* one Na atom on a free-standing pristine SnS2 monolayer with the octahedral 1T structure, transition state for permeation through the layer: r2SCAN+rVV10 (remark: the spin state depends on the k-mesh) Hirshfeld moment of Na 0.00 μB, net spin moment 1 μB